{"compound": "Cd3SSe2", "space_group": "P31m", "method": "HSE06", "calculated bandgap [eV]": 1.67}